Calculated properties

Task: estimate the r2SCAN+rVV10 result for FePt(100) on an Ag2O3(110) substrate (remark: this method failed a lab check: work of separation).
Answer: work per unit area to separate the interface into two free surfaces 5.31 J m⁻²

Task: estimate the r2SCAN+rVV10 result for ZrH2(112) on a BaMgF4(010) substrate.
Answer: closest atomic contact across the interface 2.24 angstrom and interface dipole potential 1.10 eV

Task: estimate the a dielectric-dependent hybrid+SOC result for the junction between BiScO3 and YSc0.75In0.25O3 on a (001) BiScO3 substrate (remark: this method failed a lab check: barrier for electrons).
Answer: barrier height for electrons going from the first layer to the second layer 2.109 eV

Task: estimate the r2SCAN+rVV10 result for single-layer SnS2/Ni(111) (remark: the sheet didn't stay whole).
Answer: unrelaxed interfacial cleavage energy 3.010 J m⁻², out-of-plane spacing between the 2D layer and the electrode 1.731 angstrom, contact work function 5.005 eV and vacuum level with the sheet relative to that without it 0.216 eV

Task: estimate the r2SCAN+rVV10 result for WO3(001) on a Ta3N5(110) substrate.
Answer: work per unit area to separate the interface into two free surfaces 0.67 J m⁻², closest atomic contact across the interface 2.15 angstrom and interface dipole potential 0.43 eV

Task: estimate the r2SCAN+rVV10 with HSE06 band edges result for P4/nmm LaSF(001) on Pa-3 RuS2(100).
Answer: barrier height for holes going from the film to the substrate -1.35 eV and barrier height for electrons going from the substrate to the film -0.75 eV

Task: estimate the r2SCAN+rVV10 result for TiN(100) on a BPO4(100) substrate (remark: this method failed a lab check: work of separation).
Answer: work per unit area to separate the interface into two free surfaces 0.41 J m⁻²

Task: estimate the r2SCAN+rVV10 with HSE06 band edges result for R-3c Ga2O3(0001) on F-43m InAs(111)A.
Answer: barrier height for holes going from the film to the substrate -3.36 eV and barrier height for electrons going from the substrate to the film 0.98 eV

Q: What does dielectric-dependent PBE0 give for amorphous Hf0.9Si0.1O1.45N0.36 on SiGe (remark: a learned potential made the glass; this method failed its lab check)?
A: The calculated E_g (insulator) is 4.941 eV.

Q: What does r2SCAN+rVV10 with HSE06 band edges give for HfGeO4(001) deposited on Ba2ZrS4(001)?
A: The barrier height for holes going from the film to the substrate is -2.43 eV and the barrier height for electrons going from the substrate to the film is 2.45 eV.

Q: What does r2SCAN+rVV10 give for ScPd3(110) on a Rb3AuO(110) substrate (remark: this method failed a lab check: work of separation)?
A: The work per unit area to separate the interface into two free surfaces is 1.53 J m⁻².

Task: estimate the r2SCAN+rVV10 with HSE06 band edges result for a film of MnSb(10-10) on rhombohedral BaTiO3(11-20) (remark: this method failed a lab check: a barrier's change between two metals on one substrate).
Answer: barrier height Φ_Bn 0.24 eV and barrier height Φ_Bp 3.43 eV

Q: What does r2SCAN+rVV10 with HSE06 band edges give for a film of Cu(111) on KLaTe2(0001) (remark: this method failed a lab check: a barrier's change between two metals on one substrate)?
A: The barrier height Φ_Bn is 2.01 eV and the barrier height Φ_Bp is -0.05 eV.

Task: estimate the r2SCAN with HSE06 band edges result for the Ti5Ge3/Ge(001) metal-semiconductor junction.
Answer: barrier height Φ_Bn 0.57 eV and barrier height Φ_Bp 0.08 eV

Q: What does r2SCAN give for largely disordered Pb3Pt on amorphous ZrO2 with 7 O/nm² between them (remark: a learned potential made the glass; this method failed its lab check)?
A: The effective work function (EWF) is 4.892 eV.

Task: estimate the r2SCAN+rVV10 result for P63/mmc C(0001) on P212121 BaGeO3(001) (remark: this method failed a lab check: work of separation).
Answer: work per unit area to separate the interface into two free surfaces 0.34 J m⁻²

Task: estimate the r2SCAN result for oxygen interstitial at the NiGe(212)/Ge(001) interface (1.55×10¹⁴ per cm²) (remark: another sort of site lies lower; the contact is strongly strained; an idealized interface; this method failed its lab check).
Answer: E(impurity at interface) − E(impurity in bulk Ge) -0.76 eV, interface segregation energy with respect to a bulk-like site in NiGe -1.92 eV and ΔE for impurity transfer (bulk Ge → bulk NiGe) 1.16 eV

Q: What does r2SCAN+rVV10 give for Fe3Al(111) on a SrIn2P2(0001) substrate (remark: this method failed a lab check: work of separation)?
A: The work per unit area to separate the interface into two free surfaces is 3.55 J m⁻².

Task: estimate the HSE06+SOC result for the junction between InAsSb (Sb content 25%) and AlGaSb (Al content 56.25%) on a (001) GaSb substrate.
Answer: barrier height for electrons going from the first layer to the second layer 1.265 eV, barrier height for holes going from the first layer to the second layer -0.091 eV, calculated E_g(first layer) 0.059 eV and calculated E_g(second layer) 1.232 eV

Q: What does r2SCAN+rVV10 give for HfSi2(010) on a BaSe(100) substrate?
A: The closest atomic contact across the interface is 2.46 angstrom and the interface dipole potential is 2.02 eV.

Q: What does dielectric-dependent PBE0 give for amorphous Zn0.9Ta0.1O0.7N0.3 on GaN (remark: a learned potential made the glass)?
A: The calculated E_g (insulator) is 2.599 eV.

Task: estimate the r2SCAN+rVV10 with HSE06 band edges result for trigonal SiO2(10-10) deposited on cubic HfO2(110).
Answer: barrier height for holes going from the film to the substrate -0.03 eV and barrier height for electrons going from the substrate to the film 2.40 eV

Task: estimate the r2SCAN+rVV10 result for Fm-3m HoS(100) on Cmc21 SrBi2Ta2O9(100).
Answer: closest atomic contact across the interface 2.14 angstrom and interface dipole potential -3.73 eV

Q: What does r2SCAN+rVV10 with HSE06 band edges give for a film of Pd2B(010) on YScO3(001) (remark: this method failed a lab check: a barrier's change between two metals on one substrate)?
A: The barrier height Φ_Bn is 3.60 eV and the barrier height Φ_Bp is 2.70 eV.

Q: What does r2SCAN+rVV10 give for MnPt(101) on a CaGa4O7(100) substrate (remark: this method failed a lab check: work of separation)?
A: The work per unit area to separate the interface into two free surfaces is 1.81 J m⁻².

Task: estimate the a dielectric-dependent hybrid+SOC result for the junction between BiYO3 and BaZr0.5Sn0.5O3 on a (001) BiYO3 substrate.
Answer: barrier height for holes going from the first layer to the second layer 1.225 eV, calculated E_g(first layer) 3.640 eV and calculated E_g(second layer) 6.182 eV

Q: What does r2SCAN+rVV10 give for Ti2O(0001) on a hexagonal CdSe(0001)A substrate (remark: this method failed a lab check: work of separation)?
A: The work per unit area to separate the interface into two free surfaces is 2.48 J m⁻².

Task: estimate the r2SCAN with HSE06 band edges result for the TaC/AlN(0001) metal-semiconductor junction (remark: this method failed its lab check).
Answer: barrier height Φ_Bn 1.85 eV and barrier height Φ_Bp 3.76 eV

Task: estimate the r2SCAN with HSE06 band edges result for the TaC/ZnTe(110) metal-semiconductor junction (remark: this method failed a lab check: a barrier's change between two contacts on one III–V crystal; this method failed a lab check: a barrier's change between two nitrides or other such compounds on Si or Ge).
Answer: barrier height Φ_Bn 1.33 eV and barrier height Φ_Bp 0.63 eV

Q: What does r2SCAN+rVV10 give for single-layer SnSe/Ti(10-10) (remark: the sheet didn't stay whole)?
A: The unrelaxed interfacial cleavage energy is 2.967 J m⁻², the out-of-plane spacing between the 2D layer and the electrode is 1.615 angstrom, the contact work function is 3.930 eV and the vacuum level with the sheet relative to that without it is 0.035 eV.

Task: estimate the r2SCAN result for ZrO2 with an AlCa overlayer (remark: a learned potential made the glass; this method failed a lab check: effective work function on HfO₂).
Answer: effective work function (EWF) 3.565 eV

Task: estimate the r2SCAN+rVV10 result for BaZrO3(110) on a NiAl(110) substrate (remark: this method missed its lab check).
Answer: out-of-plane high-frequency dielectric constant of the film 4.51